Calculated properties

Within DFT (PBEsol), H-type La2Si2O7 (-0.75% uniaxial strain along [010]) is found to have a strain energy of 0.343 meV per atom and a σ (uniaxial, tension positive) of -1.141 GPa.
Within r2SCAN meta-GGA, monoclinic RuAg2O2F4 [C2/m] (-3% biaxial strain in the (010) plane, other dimensions held) is found to have a strain energy of 5.190 meV per atom and a mean in-plane stress σ∥ (positive = tensile) of -1.467 GPa.
Within DFT (PBEsol), keatite (SiO2) [P43212] (+3.6% shear strain between [001] and [110]) is found to have a strain energy of 1.529 meV per atom and a τ of 0.996 GPa.
MoFe2Pt3 [P4/mmm] (-1.6% biaxial strain in the (001) plane) was studied in DFT (PBEsol) (remark: doubtful), where its strain energy equals 9.023 meV per atom.
Within PET-OMat-S (machine-learned potential), hexagonal LuCo3CuC [P6/mmm] (+1.6% uniaxial strain along [0001], other dimensions held) is found to have a strain energy of 2.967 meV per atom and a σ (uniaxial, tension positive) of 4.876 GPa.
Within r²SCAN+D3(BJ), trigonal ZrSn3Se8 [P-3m1] (+1.12% shear strain between [11-20] and [0001]) is found to have a strain energy of 0.096 meV per atom and a τ of 0.102 GPa.
RhCo3Al4 [P4/mmm] (+2.25% uniaxial strain along [001]) was studied in SOGGA, where its strain energy equals 4.224 meV per atom and its σ (uniaxial, tension positive) equals 4.675 GPa.
Within AM05, cubic AuCu [Pm-3m] (+1.2% biaxial strain in the (001) plane) (remark: doubtful: the k-mesh, or the interpolation on it, may be too coarse) is found to have a strain energy of -0.455 meV per atom.
Within SOGGA, trigonal Si5Ge6C [P3m1] (+0.75% uniaxial strain along [0001]) is found to have a strain energy of 0.610 meV per atom and a σ (uniaxial, tension positive) of 1.323 GPa.
Within r2SCAN meta-GGA, rhombohedral La4Ti3O12 [R-3] (-3% biaxial strain in the (11-20) plane, other dimensions held) (remark: doubtful: two programs disagree under PBEsol) is found to have a strain energy of 29.63 meV per atom.
Within r2SCAN meta-GGA, triclinic V3Se4 [P-1] (+1.5% uniaxial strain along [001], other dimensions held) (remark: doubtful) is found to have a strain energy of 7.385 meV per atom and a σ (uniaxial, tension positive) of 1.545 GPa.
tetragonal Mn3CoNi4 [P4/mmm] (+3% biaxial strain in the (001) plane, other dimensions held) was studied in MEAM (force field), where its strain energy equals 21.85 meV per atom and its mean in-plane stress σ∥ (positive = tensile) equals 9.407 GPa.
rhombohedral C3H12AlN [R3m] (+3.6% biaxial strain in the (11-20) plane) was studied in rVV10, where its strain energy equals 0.195 meV per atom and its mean in-plane stress σ∥ (positive = tensile) equals 0.318 GPa.
Within SevenNet-0 (machine-learned potential), orthorhombic RuPdNi2B2 [Fmm2] (-2.4% biaxial strain in the (010) plane, other dimensions held) is found to have a strain energy of 18.21 meV per atom and a mean in-plane stress σ∥ (positive = tensile) of -12.41 GPa.
Au3In [Pmmn] (+1.5% biaxial strain in the (001) plane) was studied in r2SCAN meta-GGA (remark: doubtful), where its strain energy equals 3.231 meV per atom.
Within SevenNet-l3i5 (machine-learned potential), hexagonal Sc3RuCoGa4 [P-6] (-2.4% biaxial strain in the (0001) plane) is found to have a strain energy of 8.854 meV per atom and a mean in-plane stress σ∥ (positive = tensile) of -3.316 GPa.
Within CHGNet 0.3.0+D3(BJ) (machine-learned potential), triclinic C8H5ClN4 [P-1] (+0.5% biaxial strain in the (001) plane) is found to have a strain energy of 0.696 meV per atom and a mean in-plane stress σ∥ (positive = tensile) of 0.145 GPa.
orthorhombic Ba2HfOS3 [Immm] (-1% biaxial strain in the (001) plane) was studied in vdW-DF-cx, where its strain energy equals 3.233 meV per atom and its mean in-plane stress σ∥ (positive = tensile) equals -2.234 GPa.
Within PET-OMat-S (machine-learned potential), monoclinic Ag3LaGa2O6 [C2/m] (+2% uniaxial strain along [100], other dimensions held) is found to have a strain energy of 2.811 meV per atom and a σ (uniaxial, tension positive) of 3.032 GPa.
triclinic C2H7N3O2 [P-1] (+1.2% biaxial strain in the (010) plane) was studied in MACE-MPA-0+D3(BJ) (machine-learned potential), where its strain energy equals 0.249 meV per atom and its mean in-plane stress σ∥ (positive = tensile) equals 0.338 GPa.
monoclinic Sn4GeSiC2 [Pm] (+1.5% uniaxial strain along [100]) was studied in SevenNet-l3i5 (machine-learned potential), where its strain energy equals 0.849 meV per atom and its σ (uniaxial, tension positive) equals 0.769 GPa.
Within vdW-DF3-opt2, cubic SrPbGe2O6 [Fm-3m] (+1.5% uniaxial strain along [111]) is found to have a strain energy of 2.517 meV per atom and a σ (uniaxial, tension positive) of 4.885 GPa.
Within MACE-MPA-0 (machine-learned potential), rhombohedral BeCu4S5 [R3m] (+0.5% biaxial strain in the (11-20) plane) is found to have a strain energy of 0.335 meV per atom and a mean in-plane stress σ∥ (positive = tensile) of 0.620 GPa.
orthorhombic Fe2CoPt2Ni3 [Pmmm] (-2.25% uniaxial strain along [100]) was studied in MACE-MPA-0 (machine-learned potential), where its strain energy equals 3.878 meV per atom and its σ (uniaxial, tension positive) equals -4.112 GPa.
In2AlPAs2 [Pm] (+2% uniaxial strain along [001]) was studied in DFT (PBEsol), where its strain energy equals 3.296 meV per atom and its σ (uniaxial, tension positive) equals 2.100 GPa.
Within PET-OMat-S (machine-learned potential), trigonal Ba2SrAl2SnO9 [P-3m1] (+2.25% biaxial strain in the (0001) plane) is found to have a strain energy of 11.15 meV per atom and a mean in-plane stress σ∥ (positive = tensile) of 5.996 GPa.
Within EAM (force field), rhombohedral TiCo2Al2 [R3m] (-2% uniaxial strain along [0001]) (remark: doubtful: it relaxed to a cell whose proportions differ from the given one's by over 8%) is found to have a strain energy of 2.804 meV per atom and a σ (uniaxial, tension positive) of -3.073 GPa.
orthorhombic In2TeSe [Fmmm] (-2.25% biaxial strain in the (010) plane, other dimensions held) was studied in MACE-MPA-0 (machine-learned potential), where its strain energy equals 7.191 meV per atom and its mean in-plane stress σ∥ (positive = tensile) equals -1.703 GPa.
tetragonal Mn5Fe2Ni7 [P4/mmm] (+3.6% biaxial strain in the (001) plane) was studied in MEAM (force field), where its strain energy equals 8.829 meV per atom and its mean in-plane stress σ∥ (positive = tensile) equals 3.463 GPa.
Within GFN1-xTB (tight binding), corundum-type Ga2O3 (-2.4% biaxial strain in the (10-10) plane) is found to have a strain energy of 7.622 meV per atom and a mean in-plane stress σ∥ (positive = tensile) of -5.018 GPa.
Cu2HgSnS4 [I-42m] (-3% biaxial strain in the (001) plane, other dimensions held) was studied in DFT (PBEsol), where its strain energy equals 20.76 meV per atom and its mean in-plane stress σ∥ (positive = tensile) equals -5.508 GPa.
CuInTe2 [Pmn21] (-1.5% biaxial strain in the (001) plane) was studied in PET-OMAD-S (machine-learned potential), where its strain energy equals 2.186 meV per atom and its mean in-plane stress σ∥ (positive = tensile) equals -0.778 GPa.